Simulation summary

Compound & Space group & Functional & Remark & ΔH$_{f}$ [eV/atom] \\
\hline
trigonal BaZnO$_{2}$ & P3$_{1}$21 & r²SCAN+rVV10 & - & -2.3 \\
tetragonal SrCa$_{2}$Au$_{3}$ & P4/mmm & r2SCAN & - & -0.8 \\
Cs2ReFBr5 & I4mm & r²SCAN+D3(BJ) & not the ground state & -1.7 \\
tetragonal WMo$_{2}$Al & P4$_{2}$/mmc & r2SCAN & - & -0.2 \\
monoclinic Cd$_{4}$Hg$_{2}$S$_{3}$Te$_{3}$ & Cm & PBEsol & - & -0.3 \\
orthorhombic MoSeTe & Pnnm & PET-MAD-S 1.6+D3(BJ) (machine-learned potential) & - & -0.5 \\
monoclinic Mg$_{3}$HfZr$_{2}$N$_{6}$ & C2/m & r2SCAN & - & -1.7 \\
hexagonal SrPd$_{2}$Ga$_{3}$ & P6/mmm & SevenNet-0 (machine-learned potential) & - & -0.7 \\
Hf2Ti4BiSb & P-1 & PBEsol & - & -0.3 \\
tetragonal Sr$_{2}$Au$_{2}$Bi & P4/mbm & SOGGA & - & -0.7 \\
CoAuCu4Sn6 & C2/m & r2SCAN & - & 0.0 \\
hexagonal ScAg$_{3}$Zn$_{2}$ & P6$_{3}$/mmc & HSE06 & doubtful: it includes the strain energy of another functional's geometry & -0.2 \\
orthorhombic Pd$_{3}$Au$_{4}$ & Immm & r2SCAN & - & -0.1 \\
CaPdAgZn & R3m & r2SCAN & - & -0.4 \\
monoclinic Cd$_{2}$Sn$_{2}$PAs$_{3}$ & C2 & PBEsol & - & -0.1 \\
tetragonal KRh$_{2}$P$_{2}$ & I4/mmm & SevenNet-0 (machine-learned potential) & - & -0.8 \\
tetragonal Pd$_{2}$OCl$_{2}$ & I4$_{1}$/amd & HSE06 & - & -0.6 \\
rhombohedral CsRb$_{2}$Ag$_{3}$AsP & R3m & HSE06 & - & -0.4 \\
Cu2Hg4Al2Te3Se5 & Pm & LDA & doubtful: it includes the strain energy of another functional's geometry & -0.3 \\
tetragonal Hf$_{3}$Si$_{2}$ & P4/mbm & HSE06 & doubtful: it includes the strain energy of another functional's geometry & -0.9 \\
orthorhombic TiSiGe & Fdd2 & TPSS & doubtful: it includes the strain energy of another functional's geometry & -0.5 \\
monoclinic In$_{3}$Al$_{6}$BC$_{2}$ & C2/m & r2SCAN & - & 0.0 \\
rhombohedral Mg$_{2}$Cd$_{3}$Te$_{5}$ & R3m & PBEsol+D3 & doubtful: it includes the strain energy of another functional's geometry & -0.5 \\
tetragonal Ba$_{3}$SrTa$_{4}$Ir$_{4}$ & I4mm & PET-MAD-S 1.6 (machine-learned potential) & - & -0.4 \\